Calculated properties

formula  method  formation energy [eV per atom]
pyrochlore Y2Mn2O7  r2SCAN  -2.95